Computed values

monoclinic hafnium oxide (P2<sub>1</sub>/c), Ta<sub>Hf</sub> defect, charge -1, spin 1, about C1 symmetry, nucleus: Ta with 7 O at 2.10 to 2.26 Å, part of the defect and with the most spin by PBEsol on HSE06 geometries → N↑ − N↓ in the atom's Voronoi cell 1.049 electrons
unsupported (111) nanosheet comprising 5 cationic layers of orthorhombic Pca21-ZrO<sub>2</sub>, unpassivated film, in-plane lattice biaxially strained by -1.5%, c is the polar axis by r2SCAN+rVV10 (remark: this method missed its lab check) → percent change in the distance between cation planes 1 and 2 with respect to the bulk (counting from the positively polarized surface) 0.5 %, percent change in the distance between cation planes 2 and 3 with respect to the bulk (counting from the positively polarized surface) 0.9 %, percent change in the distance between cation planes 3 and 4 with respect to the bulk (counting from the positively polarized surface) 0.9 %, percent change in the distance between cation planes 4 and 5 with respect to the bulk (counting from the positively polarized surface) 0.4 %
Si0.5Ge0.5(100)-(2×1), with one H on each dimer atom, etch step (*Si)2Ge(OH)2 + H2O(g) + H2O(g) → (*Si)Ge(OH)3 + *SiH + H2O(g) (H2O breaking the Ge-Si back bond, with a second H2O as the proton's relay; once the site has reacted with 1 H2O), at the Ge that starts bonded to O at 1.79, O at 1.81, Si at 2.40 and Si at 2.41 Å, whose 2.40 Å bond breaks, 1.22 nm² cell by r2SCAN+rVV10 (remark: its k-points omit Γ, so the gap may be too wide; one random arrangement of the alloy) → lowest unoccupied energy level of the slab relative to vacuum after the reaction step and removal of any gaseous product -3.22 eV
titanium silicon carbide (Ti<sub>3</sub>SiC<sub>2</sub>) (P6<sub>3</sub>/mmc), DFT-r2SCAN optimised crystal structure by LAK → areal ballistic conductance for transport normal to the (0001) plane 0.482 ×10¹⁵ S/m², areal ballistic conductance for transport normal to the (10-10) plane 0.472 ×10¹⁵ S/m², areal ballistic conductance for transport normal to the (11-20) plane 0.475 ×10¹⁵ S/m², areal ballistic conductance for transport normal to the (10-11) plane 0.482 ×10¹⁵ S/m²
amorphous InGaO_x (In/Ga = 1/2), O atom (bonded to 1 In and 2 Ga; 3.57 Å from the defect) at interstitial H (charge -1; as a hydroxyl; nearest metals Ga at 2.4 Å, In at 2.5 Å, In at 2.8 Å, Ga at 2.9 Å and Ga at 3.0 Å) by r2SCAN (remark: such values missed their lab check; a learned potential made the glass; it may ionize in a larger cell; metals trap two of the electrons, and in HSE06 such forms are almost never as stable as charge +1) → NQCC C_Q for ¹⁷O -5.16 MHz, EFG asymmetry parameter η 0.82
gas-phase dissociative ionization e⁻ + B(vinyl)3 → B(vinyl)2⁺ + C2H3 + 2 e⁻ by B2GP-PLYP-D3(BJ)//ωB97X-D3(BJ) (remark: not checked against measurements) → thermochemical reaction threshold ΔE(0 K) 10.78 eV
unsupported (110) nanosheet comprising 8 cationic layers of orthorhombic Pca21-Hf<sub>0.5</sub>Zr<sub>0.5</sub>O<sub>2</sub>, polar axis along c, alternating Hf and Zr planes, 3 NH<sub>3</sub> adsorbed per 37 Å² surface cell on each side by r2SCAN on r2SCAN+rVV10 geometries (remark: not checked against measurements) → surface formation energy (mean of both faces, relative to the crystal and free NH3 at 0 K) 0.28 J/m^2, ΔE vs. bulk m-phase (P21/c) and free NH<sub>3</sub> at 0 K 136.6 meV per cation, total energy of the corresponding bulk phase relative to the bulk m-phase (P21/c) 55.3 meV per cation, binding energy per adsorbed NH<sub>3</sub> relative to the pristine film (negative for favorable binding) -1.103 eV
the gas-phase dissociative electron attachment e⁻ + SiH3Br → SiH2Br + H⁻ by r2SCAN-D4//ωB97X-D3(BJ) (remark: not checked against measurements) → thermochemical reaction threshold ΔE(0 K) 2.98 eV
gaseous SnH2I, name: dihydridoiodotin by ωB97M-V//ωB97X-D3(BJ) → proportion of Sn 5p character in the extra electron's orbital in the optimised anion structure 49 %, proportion of Sn 5s character in the extra electron's orbital in the optimised anion structure 20 %, proportion of I 5p character in the extra electron's orbital in the optimised anion structure 16 %, proportion of H 1s character in the extra electron's orbital in the optimised anion structure 13 %, r<sub>rms</sub> (added-electron orbital, anion at its optimized geometry) 2.1 angstrom
Ir(111), with a quarter layer of O in fcc hollows (2×2), C atom (in C5H4N; bonded to N and C, and to O of the surface) of reacted pyridine (split into C5H4N (on Ir and O) and H (on Ir)), coverage 0.98 per nm² by r2SCAN ΔSCF on r2SCAN+rVV10 geometries (remark: not checked against measurements; other products may be lower) → core-level C 1s binding-energy shift (relative to C bonded to H, N and C in gaseous pyridine, after adding the adsorbate-free surface's work function) 0.72 eV, initial-state part of the C 1s shift (relative to C bonded to H, N and C in gaseous pyridine, after adding the adsorbate-free surface's work function) 3.06 eV, final-state (screening) part of the C 1s shift (relative to C bonded to H, N and C in gaseous pyridine, after adding the adsorbate-free surface's work function) -2.34 eV
solid Al(C13H35N3Si3)Cl (C13H35N3Si3 has SMILES C[Si](C)(C)[N-]CCN(CC[N-][Si](C)(C)C)[Si](C)(C)C), molecular solid, P21/c, 4 f.u. per primitive cell by r2SCAN+rVV10//rev-vdW-DF2 (remark: the same calculation in rev-vdW-DF2 missed its lab check on differences between like compounds) → static-lattice sublimation energy 133.2 kJ/mol, latent heat of sublimation at 298 K, estimated by subtracting 2RT from the static energy 128.2 kJ/mol
amorphous Si<sub>3</sub>N<sub>4</sub> surface with 4.3 NH<sub>2</sub> nm⁻² and 4.3 NH nm⁻², reaction [C2H3O2]* + Hf(OtBu)4 → OtBu* + [C2H3O2]Hf(OtBu)3 (Hf(OtBu)4 = tetrakis(tert-butoxo)hafnium) at a full inhibitor layer of acetic acid (bound by AcOH + NH2* → C2H3O2* + NH3; 4.3 per nm²), 1.16 nm² supercell, gas pressure 10 Pa by transition-state theory on rev-vdW-DF2//r2SCAN+rVV10 (remark: not checked against measurements; a higher saddle may lie on the way; crowded by its periodic images; from a constrained structure, not a true saddle; its edge-sharing tetrahedra may be unusually reactive; one patch of a glass that a learned potential made; the slab has a lower form; with estimated vibrations) → log10(k/s⁻¹) from the adsorbed state at 250 °C -16.3
amorphous GaZnO_x (Ga/Zn = 1/2), interstitial H (charge 0; as a hydroxyl; nearest metals Ga at 2.4 Å, Zn at 2.5 Å, Ga at 2.6 Å, Zn at 2.7 Å and Zn at 2.8 Å) by LAK on r2SCAN geometries (remark: not checked against measurements; a learned potential made the glass; this form is never the stable one in HSE06) → root-mean-square width of the entire electron spin resonance spectrum arising from indium, gallium and hydrogen hyperfine interactions 71.9 mT, standard deviation σ of the entire In, Ga and H hyperfine pattern in ESR after removing the nucleus with the largest contribution 1.1 mT, spin-density participation ratio normalised to a cell of about 160 atoms 0.047
w-AlN with 6.25% Si and 2.08% compensating vacancies on the cation sublattice, fully relaxed, single Al<sub>44</sub>Si<sub>3</sub>N<sub>48</sub> SQS by PBEsol → v<sub>L</sub> along c at constant D 10.71 km s⁻¹
reaction Ru(EtCp)(dmpd)(g) → Ru(s) + 9 C(s) + 5 CH4(g), dmpd: 2,4-dimethylpentadienyl by RPBE//rev-vdW-DF2 (remark: this method missed its lab check, putting depositions too far uphill) → ΔE<sub>el</sub> for the reaction -4.61 eV, ΔG at 200 °C with each gas at 1 bar -7.27 eV, ΔG at 300 °C with each gas at 1 bar -7.76 eV, ΔG at 400 °C with each gas at 1 bar -8.23 eV
alpha-alumina, N<sub>O</sub> defect, most stable configuration of each charge state by r2SCAN (remark: not checked against measurements) → lowest principal value of the force dipole tensor at defect charge q = -1, Fermi level at the top of the valence band (positive when it dilates the crystal) -0.7 eV, intermediate principal double-force moment of the defect (elastic dipole, positive = expansive), charge -1, Fermi level at the top of the valence band 7.3 eV, largest elastic dipole eigenvalue at charge -1, Fermi energy at the valence-band maximum (positive if the lattice expands) 9.2 eV
gas-phase reaction InMe2(NEt2) → InMe(NEt2) + Me by PBE0-D3(BJ) (remark: not checked against measurements) → bond dissociation energy at 298 K (as an enthalpy) 256.6 kJ/mol, entropy of reaction at 298 K and 1 bar 156 J/(mol K)
molybdenum (Mo) (Im-3m), biaxial tension, ε<sub>xx</sub> = ε<sub>yy</sub>, σ<sub>zz</sub> = 0, z ⊥ (111) by r2SCAN (remark: not checked against measurements; approximate; only a few wavevectors were tested) → true stress at the onset of the first instability (soft phonon mode) 21.3 GPa, nominal biaxial strain at the first lattice instability 5.8 %
aqueous-phase Si–N bond breaking by HF in silicon nitride modeled by the SiF<sub>3</sub>-N(SiH<sub>3</sub>)<sub>2</sub> cluster, with 3 extra explicit water molecules and 1 M etchant, via an associative route by LC-ωPBE-D3(BJ)/SMD//B3LYP-D4 (remark: this method missed its lab check) → G<sub>rel</sub> of the 3rd intermediate (adduct, T = 25 °C, zero at isolated reactants) -34.5 kJ/mol, ΔG(TS4) vs. separated reactants (Si–N cleavage, 25 °C) -16.5 kJ/mol, G(product complex) − G(separated reactants) at 25 °C -38.2 kJ/mol
gaseous BF3(OMe2) by PBE0-D3(BJ) → r(B-F) between the central atom and the ligand 1.354 angstrom, r(B-O) between the central atom and the ligand 1.678 angstrom, IAO atomic charge at the B center 0.93 e, net Bader charge on the B center 2.47 e
bare Ru(0001), reaction Ti(NMe2)4 → C8H23N4Ti* + H* (by C-H scission; Ti(NMe2)4 = tetrakis(dimethylamido)titanium) at a full inhibitor layer of (dimethylamino)trimethylsilane (bound by SiMe3(NMe2) → SiC5H14N* + ½ H2; 1.9 per nm²), less one molecule per cell,, 1.57 nm² cell by rev-vdW-DF2//r2SCAN+rVV10 (remark: not checked against measurements; an unconfirmed saddle; the inhibitors move aside, over an unknown barrier) → E<sub>TS</sub> relative to the separated reactants -1.75 eV, change in transition-state energy due to the inhibitor (inhibited − uninhibited, most favorable site on each) 0.90 eV
CH<sub>3</sub>CH/NiAl(110) with mixed Al/Ni termination by rev-vdW-DF2 → shortest C–Al bond length between adsorbate and surface 2.00 angstrom, shortest C–Ni bond length between adsorbate and surface 2.02 angstrom, shortest H–Ni bond length between adsorbate and surface 1.75 angstrom, maximum C-H bond length within the adsorbate 1.16 angstrom, C–C bond length in the adsorbate 1.53 angstrom
low-density non-crystalline InGaZnO<sub>4</sub> (mass density 5.53 g/cm³), Ga atom (bonded to 5 O at 1.89 to 2.14 Å), quenched sample no. 3, free of defects by HSE06 on r2SCAN geometries (remark: such values missed their lab check; a learned potential made the glass) → ⁷¹Ga NMR quadrupolar coupling parameter C_Q 12.2 MHz
aqueous cleavage of the Ga-O bond of Ga(OH)2(H2O)-OZn(OH)(H2O)2 (a cluster model of an oxide of In, Ga, Zn or Sn, such as IGZO or ITO) by OH⁻, reactants plus 3 explicit H2O, etchant conc. 1 M, hydrolysis route by ωB97M-V/C-PCM//B3LYP-D4 (remark: this method missed its lab check; the metal has fewer neighbors than in many solids, so may react far more easily than its film; the metal may hold too few waters; ωB97M-V's barriers on metals are below measured ones; forms with a further bridge, which can be much lower, were left out) → Δ‡G at 25 °C (greatest increase from the reactants or any preceding local minimum) 39.6 kJ/mol, log10 of the pseudo-first-order Eyring rate constant per bond in s⁻¹ at 25 °C and 1 mol/L etchant 5.8